Calculations on trigonal MoHf3C2Si2 [P3m1, #156] with SCAN+rVV10 yield a volume of 14.4 Å³ per atom.